First-principles data

r²SCAN+rVV10 predicts that a (1 0 6)-oriented Ga2InAg3Se6 surface in I-4 has a surface formation energy of 0.51 J/m2.
r2SCAN meta-GGA predicts that a (0 1 0)-oriented Zn5Ca2Si surface in Cmcm has a surface formation energy of 0.95 J/m2.
r2SCAN meta-GGA gives a (1 1 2)-oriented In9Mg2Sr3 surface in Immm a surface formation energy of 0.66 J/m2.
r2SCAN meta-GGA predicts that the (211) surface of Lu3Sb5O12 in I-43m (remark: may be polar) has a surface formation energy of 0.93 J/m2.